First-principles data

r2SCAN+rVV10//rev-vdW-DF2 run on atomic Ru adsorbed on Ru(0001) precovered with 3.9 CO per nm², 1.02 nm² cell (remark: the same calculation in rev-vdW-DF2 missed its lab check on clean surfaces) finished: ΔE_f (reference: Ru(s)) = 1.54 eV, weakening of adsorption relative to the clean surface (positive if weaker) = 0.17 eV
r2SCAN+rVV10//rev-vdW-DF2 run on Rh(100) with adsorbed COOH (remark: the same calculation in rev-vdW-DF2 missed its lab check) finished: formation energy referenced to gas-phase H2O, CH4 and H2 = 0.92 eV
r2SCAN+rVV10//rev-vdW-DF2 run on Ir(cyclo[C(CH2CH2)CHCHCHCH])(chd)* on Ir(100), chd: 1,3-cyclohexadiene (remark: the same calculation in rev-vdW-DF2 missed its lab check; an adsorbate's ring lies on the surface, and has nearly left its metal; some starts fell apart, so it may be short-lived) finished: formation energy referenced to solid Ir and gas-phase CH4 and H2 = 10.02 eV